Calculated properties

crystal	space group	method	result
C16H18N2Zn	No. 2	r2SCAN+rVV10 shifted to the HSE06 gap	long-wavelength refractive index 1.82; electronic contribution to the dielectric constant 3.32; refractive index at 589 nm 1.92; birefringence Δn at long wavelengths 0.349; birefringence value (Δn) at λ = 589 nm 0.418; threshold energy for direct absorption of 1 per micrometer 2.64 eV
IrAuS2	No. 15	r2SCAN shifted to the HSE06 gap	long-wavelength refractive index 3.43; electronic contribution to the dielectric constant 11.8; refractive index at 589 nm 4.31; birefringence Δn at long wavelengths 0.218; birefringence value (Δn) at λ = 589 nm 0.751; threshold energy for direct absorption of 1 per micrometer 1.60 eV
C30H34O8	No. 5	r2SCAN+rVV10 shifted to the HSE06 gap	long-wavelength refractive index 1.67; electronic contribution to the dielectric constant 2.80; refractive index at 589 nm 1.70; birefringence Δn at long wavelengths 0.147; birefringence value (Δn) at λ = 589 nm 0.164; Abbe value 38
V2SnCaO8	No. 12	r2SCAN shifted to the HSE06 gap	long-wavelength refractive index 1.93; electronic contribution to the dielectric constant 3.73; refractive index at 589 nm 1.98; birefringence Δn at long wavelengths 0.089; birefringence value (Δn) at λ = 589 nm 0.091; Abbe value 28
Ti2MnNa2Se6	No. 12	r2SCAN shifted to the HSE06 gap	long-wavelength refractive index 3.38; electronic contribution to the dielectric constant 11.4; refractive index at 589 nm 2.80; birefringence Δn at long wavelengths 1.172; birefringence value (Δn) at λ = 589 nm 0.128; threshold energy for direct absorption of 1 per micrometer 1.02 eV
Hg2LiKF8	No. 2	r2SCAN shifted to the HSE06 gap	long-wavelength refractive index 1.80; electronic contribution to the dielectric constant 3.23; refractive index at 589 nm 2.15; birefringence Δn at long wavelengths 0.508; birefringence value (Δn) at λ = 589 nm 1.100; threshold energy for direct absorption of 1 per micrometer 2.31 eV
SnPuRbCl6	No. 149	r2SCAN+rVV10 shifted to the HSE06 gap	long-wavelength refractive index 1.71; electronic contribution to the dielectric constant 2.91; refractive index at 589 nm 1.73; birefringence Δn at long wavelengths 0.053; birefringence value (Δn) at λ = 589 nm 0.059; Abbe value 37
Ga2SrAs2O7	No. 155	r2SCAN shifted to the HSE06 gap	long-wavelength refractive index 1.75; electronic contribution to the dielectric constant 3.06; refractive index at 589 nm 1.78; birefringence Δn at long wavelengths 0.071; birefringence value (Δn) at λ = 589 nm 0.079; Abbe value 36
VMgCsI6	No. 5	r2SCAN+U+rVV10 shifted to the HSE06 gap	long-wavelength refractive index 1.98; electronic contribution to the dielectric constant 3.90; refractive index at 589 nm 2.08; birefringence Δn at long wavelengths 0.070; birefringence value (Δn) at λ = 589 nm 0.582; threshold energy for direct absorption of 1 per micrometer 1.97 eV
U2YO6	No. 44	r2SCAN+U shifted to the HSE06 gap	long-wavelength refractive index 2.31; electronic contribution to the dielectric constant 5.34; refractive index at 589 nm 2.05; birefringence Δn at long wavelengths 0.164; birefringence value (Δn) at λ = 589 nm 0.527; threshold energy for direct absorption of 1 per micrometer 1.87 eV
Cs2AgTaS4	Fddd	r2SCAN+rVV10 shifted to the HSE06 gap	long-wavelength refractive index 2.08; electronic contribution to the dielectric constant 4.33; refractive index at 589 nm 2.18; birefringence Δn at long wavelengths 0.101; birefringence value (Δn) at λ = 589 nm 0.118; Abbe value 15
Sn5SrSe6	No. 12	r2SCAN shifted to the HSE06 gap + spin-orbit coupling	long-wavelength refractive index 4.79; electronic contribution to the dielectric constant 22.9; refractive index at 589 nm 4.71; birefringence Δn at long wavelengths 0.337; birefringence value (Δn) at λ = 589 nm 0.540; threshold energy for direct absorption of 1 per micrometer 0.65 eV
BaN2H4	No. 141	r2SCAN shifted to the HSE06 gap	long-wavelength refractive index 1.62; electronic contribution to the dielectric constant 2.61; refractive index at 589 nm 1.64; birefringence Δn at long wavelengths 0.004; birefringence value (Δn) at λ = 589 nm 0.002; Abbe value 29
Cs2Mn3Br8	C2/m	r2SCAN+U+rVV10 shifted to the HSE06 gap	long-wavelength refractive index 1.78; electronic contribution to the dielectric constant 3.15; refractive index at 589 nm 1.81; birefringence Δn at long wavelengths 0.006; birefringence value (Δn) at λ = 589 nm 0.005; Abbe value 31
Sn4SrSe6	No. 1	r2SCAN+rVV10 shifted to the HSE06 gap	long-wavelength refractive index 3.12; electronic contribution to the dielectric constant 9.73; refractive index at 589 nm 4.01; birefringence Δn at long wavelengths 0.253; birefringence value (Δn) at λ = 589 nm 0.992; threshold energy for direct absorption of 1 per micrometer 1.67 eV
UMgCsBr6	No. 163	r2SCAN+U shifted to the HSE06 gap	long-wavelength refractive index 1.72; electronic contribution to the dielectric constant 2.94; refractive index at 589 nm 1.76; birefringence Δn at long wavelengths 0.024; birefringence value (Δn) at λ = 589 nm 0.033; Abbe value 17
Pb2P2O7	No. 2	r2SCAN shifted to the HSE06 gap	long-wavelength refractive index 1.88; electronic contribution to the dielectric constant 3.55; refractive index at 589 nm 1.92; birefringence Δn at long wavelengths 0.022; birefringence value (Δn) at λ = 589 nm 0.024; Abbe value 38
TiY2BaN4	No. 63	r2SCAN shifted to the HSE06 gap	long-wavelength refractive index 2.58; electronic contribution to the dielectric constant 6.64; refractive index at 589 nm 2.80; birefringence Δn at long wavelengths 0.083; birefringence value (Δn) at λ = 589 nm 0.093; threshold energy for direct absorption of 1 per micrometer 2.58 eV
Mn2CeGe4O12	No. 125	r2SCAN+U shifted to the HSE06 gap	long-wavelength refractive index 1.96; electronic contribution to the dielectric constant 3.84; refractive index at 589 nm 1.67; birefringence Δn at long wavelengths 0.025; birefringence value (Δn) at λ = 589 nm 0.046; threshold energy for direct absorption of 1 per micrometer 1.75 eV
Sr2Ca(BO3)2	C2/m	r2SCAN shifted to the HSE06 gap	long-wavelength refractive index 1.71; electronic contribution to the dielectric constant 2.94; refractive index at 589 nm 1.73; birefringence Δn at long wavelengths 0.066; birefringence value (Δn) at λ = 589 nm 0.069; Abbe value 62
ReCa2Na3O6	No. 12	r2SCAN shifted to the HSE06 gap	long-wavelength refractive index 1.96; electronic contribution to the dielectric constant 3.83; refractive index at 589 nm 1.61; birefringence Δn at long wavelengths 0.123; birefringence value (Δn) at λ = 589 nm 0.779; threshold energy for direct absorption of 1 per micrometer 1.84 eV
Sc2RhAl	F-43m	r2SCAN shifted to the HSE06 gap	long-wavelength refractive index 4.85; electronic contribution to the dielectric constant 23.5; refractive index at 589 nm 7.10; threshold energy for direct absorption of 1 per micrometer 1.29 eV; computed absorption onset relative to the band gap 0.60 eV; threshold energy for direct absorption of 10 per micrometer 1.30 eV
Pd2SeBr2	No. 141	r2SCAN+rVV10 shifted to the HSE06 gap	long-wavelength refractive index 2.46; electronic contribution to the dielectric constant 6.05; refractive index at 589 nm 3.42; birefringence Δn at long wavelengths 0.473; birefringence value (Δn) at λ = 589 nm 1.747; threshold energy for direct absorption of 1 per micrometer 2.07 eV
NiRhF6	Fm-3m	r2SCAN+U shifted to the HSE06 gap	long-wavelength refractive index 1.70; electronic contribution to the dielectric constant 2.89; refractive index at 589 nm 1.83; threshold energy for direct absorption of 1 per micrometer 2.10 eV; computed absorption onset relative to the band gap 0.12 eV; threshold energy for direct absorption of 10 per micrometer 3.50 eV